Calculated properties

Crystal  Symmetry  System  Method  Remark  Result
MnTe  P6₃/mmc, hexagonal  (112̄0) surface, thickness t = 4.1 Å  DFT (PBEsol)  not the ground state  avg. NN distance r_NN 2.706 angstrom; film thickness (nucleus to nucleus) 2.917 angstrom; closest atom–atom distance 2.706 angstrom
WVS₄  Pmmn, orthorhombic  sheet, 1 ML  optB88-vdW  -  density of states at the Fermi energy 0.459 states/eV per atom
fcc Co  -  (111) surface, thickness t = 10.2 Å  DFT (PBE)  -  net magnetic moment μ 1.70 μ_B/atom
Ga₂AlP₃  P3m1, trigonal  (112̄0) surface, thickness t = 7.8 Å  HSE06@PBE  -  theoretical E_g 2.04 eV